Simulation summary

| compound | space group | functional | remark | ΔE_mix vs. P4/nmm WO₃ and P4/nmm MoO₃ [meV per atom] |
|---|---|---|---|---|
| tetragonal MoWO₆ | P4mm | TPSS | doubtful: it includes the strain energy of another functional's geometry | 2.211 |